DFT results

TiSiC2 in P-4m2, +2% uniaxial strain along [001]
functional: DFT (r2SCAN)
remark: without LO-TO splitting
ω_max(Γ): 824 cm^-1

Fe4Si3Ti in P4/mmm
functional: hybrid DFT (HSE06)
remark: without LO-TO splitting
ω_max(Γ): 517 cm^-1

GaNiTa in F-43m, +2% biaxial strain parallel to (001), zero out-of-plane strain
functional: optB88-vdW
remark: without LO-TO splitting
ω_max(Γ): 246 cm^-1

CsSbTe2 in R-3m
functional: DFT-PBEsol
remark: without LO-TO splitting
ω_max(Γ): 152 cm^-1

MoPt2 in Immm, -0.8% isotropic strain within the (100) plane
functional: DFT-PBEsol
remark: without LO-TO splitting
ω_max(Γ): 192 cm^-1

Ta2VSi2Ge in Cmmm
functional: DFT-PBEsol
remark: without LO-TO splitting
ω_max(Γ): 419 cm^-1

Ba3C8Sr in C2, shear strain of +1.8% between the [100] and [010] directions
functional: DFT-PBEsol
remark: without LO-TO splitting
ω_max(Γ): 1863 cm^-1

CuPt2 in I4/mmm
functional: DFT-PBEsol
remark: without LO-TO splitting
ω_max(Γ): 233 cm^-1

Fe2NiPd in Cmmm
functional: PET-OMat-S (machine-learned potential)
remark: without LO-TO splitting
ω_max(Γ): 280 cm^-1

Fe2Pt in Fm-3m
functional: DFT (r2SCAN)
remark: without LO-TO splitting
ω_max(Γ): 215 cm^-1

monoclinic Cu2SiS3 in Cc
functional: r2SCAN+D4
remark: without LO-TO splitting
ω_max(Γ): 559 cm^-1

I6MgPb2 in C2/m, -1.5% strain applied along the [010] axis
functional: HSE06+D3(BJ)
remark: without LO-TO splitting
ω_max(Γ): 218 cm^-1

antiperovskite OSnSr3 in Pm-3m, -2.4% isotropic strain within the (001) plane
functional: DFT-PBEsol
remark: without LO-TO splitting
ω_max(Γ): 289 cm^-1

ZrIr2Zn in P4/mmm
functional: SevenNet-0 (machine-learned potential)
remark: without LO-TO splitting
ω_max(Γ): 185 cm^-1

As3Ga2In2Sb in P3m1, +1% isotropic strain within the (0001) plane
functional: DFT-PBEsol
remark: without LO-TO splitting
ω_max(Γ): 243 cm^-1

Cu5Os in Cmmm, with the lattice vectors of OsPt5
functional: hybrid DFT (HSE06)
remark: without LO-TO splitting
ω_max(Γ): 152 cm^-1